Calculated properties

PtSnO2 [R-3m] by DFT-PBEsol -> density 9.891 g cm⁻³, avg. NN distance rNN 2.065 angstrom, length of lattice vector a 3.263 angstrom, lattice constant c 18.89 angstrom, mean distance d_avg of the 6 nearest atoms from the Sn site 2.195 angstrom
ordered In0.5Ga0.5S [R3m] by PBE+D3(BJ) -> density 4.367 g cm⁻³, avg. NN distance rNN 2.442 angstrom, length of lattice vector a 3.723 angstrom, lattice constant c 23.63 angstrom, mean distance d_avg of the 3 nearest atoms from the S site 2.442 angstrom
CuI [P3m1] by PBE+D3(BJ) -> density 6.240 g cm⁻³, avg. NN distance rNN 2.593 angstrom, length of lattice vector a 4.071 angstrom, lattice constant c 21.19 angstrom, d_min(Cu–any atom) 2.590 angstrom [experiment: CuI (marshite, F-43m): density = 5.62 g/cm³ (298 K)]
Lu2ScAlO6 [R3] by DFT-PBEsol -> density 7.494 g cm⁻³, avg. NN distance rNN 1.986 angstrom, length of lattice vector a 5.462 angstrom, lattice constant c 26.65 angstrom